Computed values

| crystal | space group | system | method | remark | migration barrier for 3D diffusion [eV] |
|---|---|---|---|---|---|
| zinc sulphide | F-43m | Zn-vacancy-assisted migration of Zn-site Ca, zinc-blende, doubly negative | r²SCAN | The r2SCAN search in 216 sites also met a path whose top is at only about 1.3 eV | 1.66 |